Compound; Space group; Case; Method; Remark; Total magnetic moment per atom [μ_B/atom]
tetragonal CuCoPd2As2; P-4m2; -; HSE06; -; 0.25
Sr8Co3Ru; Pm-3m; on the lattice of Sr8RuIr3; r2SCAN; doubtful; 0.41